crystal; space group; functional; wavelength (dip in reflectance) [nm]; reflectance (dip in reflectance) [%]
tetragonal Ru3CoCa2B4; #115; r2SCAN; 540; 32